V<sub>3</sub>Al(010) (Cmmm), film 4.2 angstroms in thickness
functional: HSE
work function: 4.8 eV

SrCaHfBiO<sub>6</sub> (Cm)
functional: GGA-PBEsol
remark: doubtful: the cell and its end members may not have kept one structure
formation energy referenced to the C2/m phases of Ca<sub>2</sub>HfBiO<sub>6</sub> and Sr<sub>2</sub>HfBiO<sub>6</sub>: 3.474 meV/atom

VW<sub>2</sub>B<sub>2</sub> (P4/mbm), point defect Hf<sub>V</sub>, 1/6 substitution
functional: r²SCAN
lattice constant a: 5.929 Å
length of lattice vector c: 3.143 Å
mean dopant–neighbour distance over the 4 closest atoms: 2.433 Å
per-atom volume change ΔV/V<sub>0</sub>: 2.163 %

Cu2MnGeSe4 (I-42m), neutral Li interstitial, 32-atom cell, from the pure elements
functional: optPBE-vdW
remark: doubtful: it includes the strain energy of another functional's geometry
formation energy: -0.9 eV

alpha-Zn<sub>3</sub>V<sub>2</sub>O<sub>8</sub>, point defect Zr<sub>V</sub>, 1/4 substitution
functional: r²SCAN
remark: doubtful
M<sub>tot</sub> per cell: 0.981 μ_B

ordered Ba<sub>0.5</sub>Sr<sub>0.25</sub>Ca<sub>0.25</sub>S (P2/m)
functional: PET-MAD-S 1.6 (machine-learned potential)
Hill shear modulus: 31.89 GPa
Young's modulus E in the Hill approximation: 79.06 GPa
largest normal-mode wavenumber at the simulation cell's Brillouin-zone center: 253.2 cm⁻¹
ν<sub>VRH</sub>: 0.239
v<sub>L</sub> (polycrystal): 4.961 km/s
S-wave velocity of the polycrystalline material: 2.904 km/s

Y<sub>2</sub>Rh<sub>3</sub>Sn<sub>5</sub> (Cmc2<sub>1</sub>), point defect Cd<sub>Sn</sub> (site 2 of 5), 5% Cd-doped
functional: r²SCAN
lattice constant a: 4.434 Å
lattice constant b: 26.30 Å
length of lattice vector c: 7.196 Å
mean dopant–neighbour distance over the 4 closest atoms: 2.816 Å
per-atom volume change ΔV/V<sub>0</sub>: -0.209 %

ordered Cs<sub>0.5</sub>Rb<sub>1.5</sub>KAs (P3m1), point defect Ba<sub>Cs</sub>, 1/4 substitution
functional: GGA-PBEsol
N(E) within ~0.4 eV of E<sub>F</sub>: 0.192 states/eV per atom

SrRu<sub>2</sub>O<sub>6</sub> (P-31m)
functional: GGA-PBEsol
heat of formation: -1.6 eV/atom

ordered Ta<sub>0.5</sub>Nb<sub>1.5</sub>Co<sub>3</sub>Cu (Cm), neutral point defect Cu<sub>Nb</sub> (next to 10 Co, 2 Cu, 3 Nb and 1 Ta), 36 atoms per supercell
functional: GGA-PBEsol
N(E) within ~0.4 eV of E<sub>F</sub>: 1.225 states/eV per atom

Y9Zn2Ga (Cmmm)
functional: r²SCAN
computed band-gap energy: 0.0 eV

ordered Cd<sub>0.375</sub>Hg<sub>0.375</sub>Zn<sub>0.25</sub>Se (Cmm2), neutral point defect Va<sub>Zn</sub> (site 1 of 2), pure-element reservoirs, 32-atom supercell
functional: GGA-PBEsol
formation energy: 2.8 eV